Calculated properties

* Sr2Cu2SSeF2 [P4mm], neutral antisite S on the Cu sublattice (SCu), 32-atom cell, μi = μi(pure element): SevenNet-0+D3(BJ) (machine-learned potential) formation energy 0.85 eV
* Si2CSn [Ama2]: PET-OMAD-S (machine-learned potential) formation energy 0.42 eV/atom
* (010)-oriented ScIn2N3 surface [Immm], t_film = 4.6 Å: r2SCAN+rVV10+SOC electron affinity 3.37 eV
* Y2AuZn3Ga4 [P-4m2], neutral missing Ga atom (VGa) (site 3 of 3), periodic cell with 30 atoms: HISS density of states within about 0.4 eV of the Fermi level 0.288 states/eV per atom
* CsBeF3 [P212121]: HISS calculated band gap 9.97 eV
* (110)-oriented AgCu4Zn5 surface [P4/mmm], t_film = 6.0 Å: r2SCAN+D3(BJ)-ATM density of states within about 0.2 eV of the Fermi level 0.344 states/eV per atom
* (100)-oriented Ta4WC5 surface [C2/m], t_film = 13.5 Å: DFT (PBEsol) work function 4.33 eV
* La4GaSb [C2/c], (100) surface, 4.1 Å film: BLYP surface energy 0.78 J/m2
* InGa3P2As2 [Cm], (010) surface, 8.0 Å film: BLYP+D3 (remark: doubtful: it includes the strain energy of another functional's geometry) surface energy 0.82 J/m2
* Ni5Al2In [Cmmm]: DFT (r2SCAN) volume 12.3 Å³/atom
* (11-20)-oriented InGaTe surface [P3m1], t_film = 10.4 Å: TM density of states within about 0.2 eV of the Fermi level 0.306 states/eV per atom
* MgHgSe2 [I-42d], (110) surface, 6.4 Å film: DFT (r2SCAN) surface energy 0.38 J/m2
* TiMnTe4 [P-3m1], Nb dopant on a Ti site (NbTi), 1 out of 4: TASK (remark: doubtful) net spin moment of the cell 13.73 μB
* Fe5Ni7 [C2/m]: hybrid DFT (HSE06) (remark: doubtful: the cells may be in different spin or electronic states, so their differences needn't come from the stated change) spin polarisation near the Fermi level -44.59 %, largest spin moment on one atom 3.246 μB
* CuGaOS [P21/c]: rMS-RPBEl (remark: doubtful: it includes the strain energy of another functional's geometry) formation energy -0.82 eV/atom
* HfRhPtZn [I-4m2]: DFT (r2SCAN) lattice constant a 4.143 Å, lattice constant c 7.242 Å
* AuCoO2 [R-3m]: DFT (r2SCAN) volume 11.0 Å³/atom
* michenerite (PdBiTe), (001) slab, t_film = 6.6 Å: vdW-DF3-opt1 ionization potential 4.75 eV
* TaGaOCl4 [C2]: r2SCAN+rVV10 lattice constant a 12.22 Å, lattice constant b 3.872 Å, lattice constant c 7.060 Å, density 4.256 g/cm³, mean distance to the nearest neighbour 2.302 Å, β of the conventional cell 107.4 °
* Co2IrCu3Al3 [Fmm2]: hybrid DFT (HSE06) (remark: doubtful: it includes the strain energy of another functional's geometry) formation energy -0.21 eV/atom
* Mg2MnO3 [C2/m], Ca substituting for Mg, 1 in 8: PBEsol+DMFT largest lasting moment of a d shell in the paramagnet 4.852 μB, largest instantaneous moment of a d shell 4.867 μB
* VPtS2Se2 [C2/m]: DFT (r2SCAN) (remark: doubtful: it includes the strain energy of another functional's geometry) formation energy -0.69 eV/atom
* chalcopyrite MgSiP2 [I-42d], Ca substituting for Mg, 1 in 10: DFT (LDA) (remark: doubtful: it includes the strain energy of another functional's geometry) substitution energy -0.41 eV
* Zr3Ti2S10 [C2/m]: MACE-MPA-0+D3(BJ) (machine-learned potential) volume 21.0 Å³/atom
* V4MoAl [P4/mmm], Zn dopant on an Al site (Zn_{Al}), 1 out of 4: DFT (r2SCAN) lattice constant a 3.074 Å, lattice constant c 8.809 Å, mean distance from the doped site to its 14 nearest neighbours 2.801 Å, change in volume per atom -0.386 %
* VSn2S4Se2 [C2/m], nanosheet, layer number N = 1: r2SCAN+D3(BJ) density of states within about 0.2 eV of the Fermi level 0.135 states/eV per atom, spin polarisation near the Fermi level 64.15 %, largest spin moment on one atom 1.172 μB
* Rb2NaAs [P63/mmc]: DFT (PBEsol) volume 35.1 Å³/atom
* Pt2AuGa2 [P4/mbm]: PET-MAD-S 1.6 (machine-learned potential) elastic constant C44 36.28 GPa, Poisson's ratio (Hill average) 0.383, longitudinal speed of sound in a polycrystal 3.626 km/s, transverse speed of sound in a polycrystal 1.577 km/s, elastic Debye temperature 210.9 K
* (010)-oriented Nb3Mo2Ru surface [Cmmm], t_film = 13.5 Å: HISS (remark: doubtful) density of states within about 0.2 eV of the Fermi level 0.467 states/eV per atom
* LuAlNb2O8 [P1], neutral Nb vacancy (5-fold site), 36-atom cell: r2SCAN+D3(BJ) (remark: doubtful) calculated widest gap near the Fermi level 2.071 eV
* (010)-oriented Cd3O2S surface [Cc], t_film = 5.7 Å: r2SCAN+rVV10 electron affinity 4.54 eV
* (110)-oriented Cu8Al surface [I4/mmm], t_film = 10.8 Å: WC (remark: doubtful) density of states within about 0.2 eV of the Fermi level 0.389 states/eV per atom